Computed values

MgO, Na<sub>Mg</sub>–V<sub>Mg</sub>, charge +1, spin 2, about C2v symmetry, nucleus: Na with 6 O at 2.21 to 2.25 Å, part of the defect, 2.25 Å from the atom with the most spin
functional: r2SCAN on HSE06 geometries
remark: the isotropic part lacks core polarization
²³Na Fermi contact term: -2.20 MHz
axial component (A∥ − A<sub>iso</sub>)/2 of the sodium-23 hyperfine tensor: -0.28 MHz